- wurtzite AlN, Sb substitutional on N, charge +3, spin 3/2, about C3v symmetry, nucleus: Al with 4 N at 1.87 to 1.98 Å, 1 Sb at 2.54 Å and 3 Al at 2.55 Å, 2.54 Å from the atom with the most spin: r2SCAN on HSE06 geometries (remark: the ground state is unsure) ²⁷Al quadrupolar coupling constant 7.84 MHz, spin-up minus spin-down electron count in the atom's Voronoi cell 0.036 electrons